Simulation summary

An O atom (bonded to 1 In, 1 Ga and 1 Zn; 2.77 Å from the defect) at an O vacancy holding one H (charge +1; as H on metal; the missing O was bonded to 2 In and 1 Zn; nearest metals Zn at 1.8 Å, In at 2.1 Å, In at 2.1 Å, Ga at 3.3 Å and Zn at 3.5 Å) in amorphous InGaZnO4 (cooled at 3 K/ps) was studied in LAK on r2SCAN geometries (remark: such values missed their lab check; a learned potential made the glass), where its oxygen-17 quadrupolar coupling C_Q equals 4.20 MHz.